DFT results

formula	symmetry	functional	molybdenum electric field gradient (Vzz) [×10²¹ V/m²]	molybdenum electric field gradient (EFG) asymmetry parameter	abs(CQ) for Mo [MHz]	highest Mo NQR frequency [MHz]
niobium molybdenum selenide Nb4MoSe10	R3m, rhombohedral	r2SCAN+rVV10	-8.49	0.00	4.51	1.35